Simulation summary

scandium monosilicide (ScSi) (Pnma) was studied in r2SCAN, from the Fermi surface, where its mean plasma frequency equals 3.71 eV.

Ba2In2Bi3 (Cmcm) was studied in r2SCAN, from the Fermi surface, where its mean plasma frequency equals 2.39 eV.

Within r2SCAN+rVV10, from the Fermi surface, Y5SbTe4 (I4/mmm) is found to have a mean plasma frequency of 3.69 eV.

CaAl2Si2 (P-3m1) was studied in r2SCAN, from the Fermi surface, where its mean plasma frequency equals 1.35 eV.

Within r2SCAN+rVV10, from the Fermi surface, DyPt2Ge2 (I4/mmm) is found to have a mean plasma frequency of 5.27 eV.

Ca2Cu (Pnma) was studied in r2SCAN, from the Fermi surface, where its mean plasma frequency equals 3.34 eV.

Within r2SCAN, from the Fermi surface, SrZr3N4 (R-3m) is found to have a mean plasma frequency of 4.58 eV.

LuCu4In (F-43m) was studied in r2SCAN, from the Fermi surface, where its mean plasma frequency equals 2.01 eV.